Computed values

## amorphous InGaZnO4, H atom (neighbours Zn at 1.73 Å (which has 4 O); nearest O at 2.42 and 2.46 Å) with the most spin in its sphere at interstitial H (charge 0; as H on metal; nearest metals Zn at 1.7 Å, Zn at 2.7 Å, Zn at 2.8 Å, Ga at 2.9 Å and Zn at 3.0 Å)
HSE06 on r2SCAN geometries results
remark: a learned potential made the glass; this form is never the stable one in HSE06
one-third of the trace of the ¹H hyperfine tensor: 1107 MHz
¹H hyperfine coupling tensor principal component (smallest in magnitude): 1106 MHz
¹H hyperfine coupling tensor principal component (intermediate in magnitude): 1106 MHz
principal value of A(¹H) with the largest magnitude: 1110 MHz

## amorphous Ga-Zn oxide (Ga:Zn = 2:1), H atom (neighbours Zn at 1.79 Å (which has 4 O), Zn at 1.93 Å (4 O); nearest O at 2.31 and 2.39 Å) with the most spin in its sphere at interstitial H (charge 0; as H on metal; nearest metals Zn at 1.8 Å, Zn at 1.9 Å, Zn at 2.8 Å, Zn at 3.1 Å and Ga at 3.3 Å)
r2SCAN results
remark: a learned potential made the glass; this form is never the stable one in HSE06
one-third of the trace of the ¹H hyperfine tensor: 946 MHz
¹H hyperfine coupling tensor principal component (smallest in magnitude): 943 MHz
¹H hyperfine coupling tensor principal component (intermediate in magnitude): 946 MHz
principal value of A(¹H) with the largest magnitude: 949 MHz

## non-crystalline In–Ga–Zn oxide with [In]:[Ga]:[Zn] = 3:1:1, H atom (neighbours Zn at 1.82 Å (which has 3 O), Zn at 1.98 Å (4 O); nearest O at 2.49 and 2.70 Å) with the most spin in its sphere at an O vacancy holding two H (charge +1; as two H on metals; the missing O was bonded to 1 In and 3 Zn; nearest metals Zn at 2.0 Å, Zn at 2.1 Å, In at 2.2 Å, Zn at 2.8 Å and Zn at 3.3 Å)
HSE06 on r2SCAN geometries results
remark: a learned potential made the glass; the structure isn't a minimum in HSE06; this form is never the stable one in HSE06
one-third of the trace of the ¹H hyperfine tensor: 771 MHz
¹H hyperfine coupling tensor principal component (smallest in magnitude): 769 MHz
¹H hyperfine coupling tensor principal component (intermediate in magnitude): 771 MHz
principal value of A(¹H) with the largest magnitude: 774 MHz

## a-GaZnO (Ga:Zn = 5:1), H atom (neighbours Ga at 1.68 Å (which has 4 O), Ga at 1.86 Å (3 O); nearest O at 2.48 and 2.60 Å) at an O vacancy holding one H (charge 0; as H on metal; the missing O was bonded to 3 Ga; nearest metals Ga at 1.5 Å, Ga at 1.8 Å, Ga at 2.1 Å, Ga at 3.2 Å and Ga at 3.7 Å)
r2SCAN results
remark: not checked against measurements; a learned potential made the glass; this form is never the stable one in HSE06
one-third of the trace of the ¹H hyperfine tensor: 207 MHz
¹H hyperfine coupling tensor principal component (smallest in magnitude): 200 MHz
¹H hyperfine coupling tensor principal component (intermediate in magnitude): 204 MHz
principal value of A(¹H) with the largest magnitude: 219 MHz

## non-crystalline In–Ga–Zn oxide with [In]:[Ga]:[Zn] = 1:2:1, H atom (no metal; nearest O at 2.10 and 2.52 Å) with the most spin in its sphere at interstitial H (charge 0; as unbonded H; nearest metals Zn at 2.3 Å, Ga at 2.5 Å, Zn at 2.7 Å, Ga at 2.7 Å and In at 2.7 Å)
r2SCAN results
remark: a learned potential made the glass; this form is never the stable one in HSE06
one-third of the trace of the ¹H hyperfine tensor: 1257 MHz
¹H hyperfine coupling tensor principal component (smallest in magnitude): 1251 MHz
¹H hyperfine coupling tensor principal component (intermediate in magnitude): 1258 MHz
principal value of A(¹H) with the largest magnitude: 1261 MHz

## non-crystalline In–Ga–Zn oxide with [In]:[Ga]:[Zn] = 1:3:2, H atom (neighbours Zn at 1.65 Å (which has 3 O), In at 2.16 Å (4 O); nearest O at 2.81 and 2.87 Å) at an O vacancy holding one H (charge 0; as H on metal; the missing O was bonded to 1 In, 1 Ga and 1 Zn; nearest metals Zn at 1.9 Å, In at 2.2 Å, Ga at 2.9 Å, Zn at 3.3 Å and Zn at 3.7 Å)
HSE06 on r2SCAN geometries results
remark: not checked against measurements; a learned potential made the glass; this form is never the stable one in HSE06
one-third of the trace of the ¹H hyperfine tensor: 90 MHz
¹H hyperfine coupling tensor principal component (smallest in magnitude): 86.0 MHz
¹H hyperfine coupling tensor principal component (intermediate in magnitude): 87.0 MHz
principal value of A(¹H) with the largest magnitude: 97.0 MHz

## a-InZnO (In:Zn = 1:3), H atom (neighbours Zn at 1.85 Å (which has 4 O), Zn at 1.98 Å (4 O), In at 2.35 Å (5 O); nearest O at 2.22 and 2.36 Å) with the most spin in its sphere at interstitial H (charge 0; as H on metal; nearest metals Zn at 1.8 Å, Zn at 2.0 Å, In at 2.3 Å, In at 3.0 Å and Zn at 3.1 Å)
r2SCAN results
remark: a learned potential made the glass; the structure isn't a minimum in HSE06; this form is never the stable one in HSE06
one-third of the trace of the ¹H hyperfine tensor: 854 MHz
¹H hyperfine coupling tensor principal component (smallest in magnitude): 850 MHz
¹H hyperfine coupling tensor principal component (intermediate in magnitude): 854 MHz
principal value of A(¹H) with the largest magnitude: 858 MHz

## a-InZnO (In:Zn = 1:1), H atom (neighbours In at 1.83 Å (which has 4 O), In at 2.12 Å (5 O); nearest O at 2.71 and 2.72 Å) at an O vacancy holding two H (charge +1; as two H on metals; the missing O was bonded to 2 In and 1 Zn; nearest metals Zn at 1.8 Å, In at 2.1 Å, In at 2.2 Å, In at 3.2 Å and In at 3.4 Å)
r2SCAN results
remark: a learned potential made the glass; the structure isn't a minimum in HSE06; this form is never the stable one in HSE06
one-third of the trace of the ¹H hyperfine tensor: 100 MHz
¹H hyperfine coupling tensor principal component (smallest in magnitude): 98.0 MHz
¹H hyperfine coupling tensor principal component (intermediate in magnitude): 99.0 MHz
principal value of A(¹H) with the largest magnitude: 103 MHz

## non-crystalline In–Ga–Zn oxide with [In]:[Ga]:[Zn] = 1:3:6, H atom (neighbours Zn at 1.64 Å (which has 3 O), Zn at 1.68 Å (3 O); nearest O at 2.85 and 2.92 Å) at an O vacancy holding two H (charge +1; as two H on metals; the missing O was bonded to 4 Zn; nearest metals Zn at 1.8 Å, Zn at 2.1 Å, Zn at 2.5 Å, Zn at 2.8 Å and Ga at 3.4 Å)
LAK on r2SCAN geometries results
remark: a learned potential made the glass; the structure isn't a minimum in HSE06; this form is never the stable one in HSE06
one-third of the trace of the ¹H hyperfine tensor: 4.3 MHz
¹H hyperfine coupling tensor principal component (smallest in magnitude): 3.2 MHz
¹H hyperfine coupling tensor principal component (intermediate in magnitude): 3.7 MHz
principal value of A(¹H) with the largest magnitude: 5.9 MHz

## amorphous In-Ga-Zn oxide (In:Ga:Zn = 1:1:2), H atom (neighbours Zn at 1.69 Å (which has 3 O), Zn at 1.74 Å (4 O), In at 2.42 Å (4 O); nearest O at 2.71 and 2.74 Å) at an O vacancy holding one H (charge 0; as H on metal; the missing O was bonded to 1 In and 3 Zn; nearest metals Zn at 1.7 Å, In at 1.9 Å, Zn at 2.1 Å, Zn at 2.6 Å and Zn at 3.5 Å)
r2SCAN results
remark: not checked against measurements; a learned potential made the glass; it may ionize in a larger cell; this form is never the stable one in HSE06
one-third of the trace of the ¹H hyperfine tensor: 114 MHz
¹H hyperfine coupling tensor principal component (smallest in magnitude): 110 MHz
¹H hyperfine coupling tensor principal component (intermediate in magnitude): 112 MHz
principal value of A(¹H) with the largest magnitude: 121 MHz

## non-crystalline In–Ga–Zn oxide with [In]:[Ga]:[Zn] = 2:1:1, H that isn't a hydroxyl's at an O vacancy holding one H (charge 0; with one electron trapped on metals)
r2SCAN results
remark: not checked against measurements; a learned potential made the glass; such forms are almost never the stable ones; some sites may ionize in a larger cell; some sites ionize in HSE06
average isotropic ¹H hyperfine coupling constant over 4 sites: 89 MHz
minimum isotropic ¹H hyperfine coupling constant over 4 sites: 11 MHz
maximum isotropic hfc constant for ¹H (4 sites): 238 MHz
variability (1 SD) of the Fermi contact term of the ¹H hyperfine interaction across 4 sites: 106 MHz

## amorphous In-Ga-Zn oxide (In:Ga:Zn = 4:2:3), H that isn't a hydroxyl's at interstitial H (charge 0; with a neutral H atom or a hole on O)
LAK on r2SCAN geometries results
remark: a learned potential made the glass; such forms are almost never the stable ones; most sites ionize in HSE06
average isotropic ¹H hyperfine coupling constant over 4 sites: 840 MHz
minimum isotropic ¹H hyperfine coupling constant over 4 sites: 568 MHz
maximum isotropic hfc constant for ¹H (4 sites): 1002 MHz
variability (1 SD) of the Fermi contact term of the ¹H hyperfine interaction across 4 sites: 194 MHz

## amorphous Ga2O3, H atom (neighbours Ga at 1.56 Å (which has 2 O); nearest O at 2.41 and 2.59 Å) at an O vacancy holding one H (charge 0; as H on metal; the missing O was bonded to 3 Ga; nearest metals Ga at 1.1 Å, Ga at 1.8 Å, Ga at 3.0 Å, Ga at 3.5 Å and Ga at 3.7 Å)
LAK on r2SCAN geometries results
remark: not checked against measurements; a learned potential made the glass; this form is never the stable one in HSE06
one-third of the trace of the ¹H hyperfine tensor: 303 MHz
¹H hyperfine coupling tensor principal component (smallest in magnitude): 300 MHz
¹H hyperfine coupling tensor principal component (intermediate in magnitude): 304 MHz
principal value of A(¹H) with the largest magnitude: 306 MHz

## non-crystalline In–Ga–Zn oxide with [In]:[Ga]:[Zn] = 5:1:6, H atom (neighbours Ga at 1.78 Å (which has 4 O); nearest O at 1.94 and 2.50 Å) at interstitial H (charge 0; as H on metal; nearest metals Ga at 1.8 Å, Zn at 2.6 Å, Zn at 2.7 Å, Ga at 2.7 Å and In at 3.1 Å)
r2SCAN results
remark: a learned potential made the glass; this form is never the stable one in HSE06
one-third of the trace of the ¹H hyperfine tensor: 897 MHz
¹H hyperfine coupling tensor principal component (smallest in magnitude): 889 MHz
¹H hyperfine coupling tensor principal component (intermediate in magnitude): 897 MHz
principal value of A(¹H) with the largest magnitude: 904 MHz

## amorphous In-Ga-Zn oxide (In:Ga:Zn = 5:1:3), H atom (neighbours Zn at 1.79 Å (which has 4 O), In at 1.96 Å (5 O); nearest O at 2.33 and 2.41 Å) with the most spin in its sphere at interstitial H (charge 0; as H on metal; nearest metals Zn at 1.8 Å, In at 2.0 Å, In at 2.7 Å, Zn at 2.9 Å and Zn at 3.6 Å)
r2SCAN results
remark: a learned potential made the glass; the structure isn't a minimum in HSE06; this form is never the stable one in HSE06
one-third of the trace of the ¹H hyperfine tensor: 719 MHz
¹H hyperfine coupling tensor principal component (smallest in magnitude): 716 MHz
¹H hyperfine coupling tensor principal component (intermediate in magnitude): 718 MHz
principal value of A(¹H) with the largest magnitude: 724 MHz

## amorphous Ga-Zn oxide (Ga:Zn = 1:1), H atom (neighbours Zn at 1.68 Å (which has 3 O), Ga at 2.08 Å (4 O); nearest O at 2.41 and 2.53 Å; H at 1.52 Å) with the most spin in its sphere at an O vacancy holding two H (charge +1; as two H on metals; the missing O was bonded to 2 Ga and 1 Zn; nearest metals Ga at 2.0 Å, Zn at 2.0 Å, Ga at 2.4 Å, Zn at 3.1 Å and Ga at 3.2 Å)
HSE06 on r2SCAN geometries results
remark: a learned potential made the glass; the structure isn't a minimum in HSE06; this form is never the stable one in HSE06
one-third of the trace of the ¹H hyperfine tensor: 621 MHz
¹H hyperfine coupling tensor principal component (smallest in magnitude): 617 MHz
¹H hyperfine coupling tensor principal component (intermediate in magnitude): 621 MHz
principal value of A(¹H) with the largest magnitude: 624 MHz

## amorphous In2O3, H atom (neighbours In at 1.80 Å (which has 4 O); nearest O at 2.85 and 2.94 Å) at an O vacancy holding one H (charge 0; as H on metal; the missing O was bonded to 3 In; nearest metals In at 2.1 Å, In at 2.5 Å, In at 2.5 Å, In at 3.3 Å and In at 3.6 Å)
LAK on r2SCAN geometries results
remark: not checked against measurements; a learned potential made the glass; it may ionize in a larger cell; this form is never the stable one in HSE06
one-third of the trace of the ¹H hyperfine tensor: 31.9 MHz
¹H hyperfine coupling tensor principal component (smallest in magnitude): 27.0 MHz
¹H hyperfine coupling tensor principal component (intermediate in magnitude): 27.4 MHz
principal value of A(¹H) with the largest magnitude: 41.2 MHz

## a-GaZnO (Ga:Zn = 1:5), H atom (neighbours Zn at 1.69 Å (which has 3 O), Zn at 1.70 Å (4 O); nearest O at 2.44 and 2.62 Å) at interstitial H (charge 0; as H on metal; nearest metals Zn at 1.7 Å, Zn at 1.7 Å, Ga at 2.9 Å, Zn at 3.0 Å and Zn at 3.1 Å)
r2SCAN results
remark: a learned potential made the glass; the structure isn't a minimum in HSE06; this form is never the stable one in HSE06
one-third of the trace of the ¹H hyperfine tensor: 367 MHz
¹H hyperfine coupling tensor principal component (smallest in magnitude): 365 MHz
¹H hyperfine coupling tensor principal component (intermediate in magnitude): 366 MHz
principal value of A(¹H) with the largest magnitude: 369 MHz

## non-crystalline In–Ga–Zn oxide with [In]:[Ga]:[Zn] = 2:1:2, H atom (neighbours Ga at 1.75 Å (which has 4 O), Ga at 1.87 Å (4 O); nearest O at 2.56 and 2.60 Å) at an O vacancy holding one H (charge 0; as H on metal; the missing O was bonded to 2 In and 1 Ga; nearest metals Ga at 1.6 Å, In at 1.8 Å, In at 3.2 Å, Ga at 3.2 Å and Zn at 3.5 Å)
r2SCAN results
remark: not checked against measurements; a learned potential made the glass; this form is never the stable one in HSE06
one-third of the trace of the ¹H hyperfine tensor: 114 MHz
¹H hyperfine coupling tensor principal component (smallest in magnitude): 111 MHz
¹H hyperfine coupling tensor principal component (intermediate in magnitude): 112 MHz
principal value of A(¹H) with the largest magnitude: 120 MHz

## a-InZnO (In:Zn = 2:1), H atom (neighbours In at 1.91 Å (which has 3 O), Zn at 1.99 Å (4 O), Zn at 2.07 Å (4 O); nearest O at 2.47 and 2.48 Å) at an O vacancy holding one H (charge 0; as H on metal; the missing O was bonded to 3 In; nearest metals In at 2.0 Å, In at 2.0 Å, In at 2.7 Å, In at 3.4 Å and In at 3.5 Å)
LAK on r2SCAN geometries results
remark: not checked against measurements; a learned potential made the glass; it may ionize in a larger cell; this form is never the stable one in HSE06
one-third of the trace of the ¹H hyperfine tensor: 40.3 MHz
¹H hyperfine coupling tensor principal component (smallest in magnitude): 39.0 MHz
¹H hyperfine coupling tensor principal component (intermediate in magnitude): 39.4 MHz
principal value of A(¹H) with the largest magnitude: 42.5 MHz

## non-crystalline In–Ga–Zn oxide with [In]:[Ga]:[Zn] = 4:1:1, H atom (neighbours In at 1.86 Å (which has 5 O), In at 1.90 Å (5 O); nearest O at 2.35 and 2.46 Å) at an O vacancy holding one H (charge 0; as H on metal; the missing O was bonded to 3 In and 1 Ga; nearest metals In at 1.8 Å, In at 1.9 Å, In at 2.5 Å, In at 3.3 Å and In at 3.4 Å)
LAK on r2SCAN geometries results
remark: not checked against measurements; a learned potential made the glass; it may ionize in a larger cell; this form is never the stable one in HSE06
one-third of the trace of the ¹H hyperfine tensor: 14 MHz
¹H hyperfine coupling tensor principal component (smallest in magnitude): 12.8 MHz
¹H hyperfine coupling tensor principal component (intermediate in magnitude): 13.5 MHz
principal value of A(¹H) with the largest magnitude: 15.8 MHz

## non-crystalline In–Ga–Zn oxide with [In]:[Ga]:[Zn] = 3:1:2, H atom (neighbours Zn at 1.92 Å (which has 5 O), In at 1.97 Å (4 O); nearest O at 2.37 and 2.57 Å) with the most spin in its sphere at interstitial H (charge 0; as H on metal; nearest metals Zn at 1.9 Å, In at 2.0 Å, Ga at 2.6 Å, In at 2.9 Å and Zn at 3.0 Å)
LAK on r2SCAN geometries results
remark: a learned potential made the glass; the structure isn't a minimum in HSE06; this form is never the stable one in HSE06
one-third of the trace of the ¹H hyperfine tensor: 627 MHz
¹H hyperfine coupling tensor principal component (smallest in magnitude): 625 MHz
¹H hyperfine coupling tensor principal component (intermediate in magnitude): 626 MHz
principal value of A(¹H) with the largest magnitude: 631 MHz

## a-InZnO (In:Zn = 1:2), H atom (neighbours Zn at 1.68 Å (which has 4 O), In at 2.39 Å (5 O); nearest O at 2.44 and 2.60 Å) with the most spin in its sphere at interstitial H (charge 0; as H on metal; nearest metals Zn at 1.7 Å, In at 2.4 Å, Zn at 2.8 Å, In at 2.9 Å and Zn at 3.1 Å)
r2SCAN results
remark: a learned potential made the glass; the structure isn't a minimum in HSE06; this form is never the stable one in HSE06
one-third of the trace of the ¹H hyperfine tensor: 731 MHz
¹H hyperfine coupling tensor principal component (smallest in magnitude): 729 MHz
¹H hyperfine coupling tensor principal component (intermediate in magnitude): 730 MHz
principal value of A(¹H) with the largest magnitude: 733 MHz

## amorphous In-Ga oxide (In:Ga = 2:1), H atom (neighbours In at 2.12 Å (which has 6 O); nearest O at 1.87 and 2.76 Å) with the most spin in its sphere at interstitial H (charge 0; as H on metal; nearest metals In at 2.1 Å, Ga at 2.7 Å, In at 2.8 Å, In at 3.2 Å and Ga at 3.2 Å)
r2SCAN results
remark: a learned potential made the glass; the structure isn't a minimum in HSE06; this form is never the stable one in HSE06
one-third of the trace of the ¹H hyperfine tensor: 995 MHz
¹H hyperfine coupling tensor principal component (smallest in magnitude): 990 MHz
¹H hyperfine coupling tensor principal component (intermediate in magnitude): 995 MHz
principal value of A(¹H) with the largest magnitude: 1000 MHz